DFT results

gaseous NbCl4(OSiMe3), name: tetrachloro(trimethylsiloxo)niobium | ωB97X-D3(BJ) | largest Cl-Nb-O angle 113 degrees